{"compound": "NaAcPb2SeS3", "space_group": "Imm2", "method": "SevenNet-l3i5 (machine-learned potential)", "highest zone-centre vibration of the computed cell [cm⁻¹]": 214.6, "energy of mixing from NaAcPb2S4 and NaAcPb2Se4 in the I-4m2 structure [meV/atom]": 12.93}
{"compound": "cubic Al4Lu3LaO12", "space_group": "Im-3m", "method": "MACE-MPA-0 (machine-learned potential)", "highest zone-centre vibration of the computed cell [cm⁻¹]": 813.1}
{"compound": "hexagonal Sn5Cr6NbGe", "space_group": "P-6m2", "method": "MACE-MPA-0 (machine-learned potential)", "highest zone-centre vibration of the computed cell [cm⁻¹]": 207.7}
{"compound": "orthorhombic Al4Pt5Cu3Ru2", "space_group": "Amm2", "method": "MACE-MPA-0 (machine-learned potential)", "highest zone-centre vibration of the computed cell [cm⁻¹]": 299.1, "energy of mixing from RuCu4Al2 and RuPt4Al2 in the I4mm structure [meV/atom]": -115.6}
{"compound": "Pb6Cd2TeSSe6", "space_group": "I4mm", "method": "PET-OMAD-S (machine-learned potential)", "highest zone-centre vibration of the computed cell [cm⁻¹]": 175.6}
{"compound": "tetragonal GaAl3Ni4Y8", "space_group": "I4/mmm", "method": "SevenNet-l3i5 (machine-learned potential)", "highest zone-centre vibration of the computed cell [cm⁻¹]": 249.7, "energy of mixing from Y2NiGa and Y2NiAl in the P4/mmm structure [meV/atom]": -0.855}
{"compound": "monoclinic Pt3Pd5Mo4", "space_group": "C2", "method": "SevenNet-0 (machine-learned potential)", "highest zone-centre vibration of the computed cell [cm⁻¹]": 194.6, "energy of mixing from MoPt2 and MoPd2 in the Immm structure [meV/atom]": -41.99}
{"compound": "CaPb3Ge2O8", "space_group": "C2", "method": "DFT-r2SCAN", "highest zone-centre vibration of the computed cell [cm⁻¹]": 769.5}